Simulation summary

compound  space group  case  functional  work function Φ [eV]
V$_{2}$W$_{5}$  C2/m, #12  (001) surface plane, thickness t = 13.7 Å  DFT-r2SCAN  3.92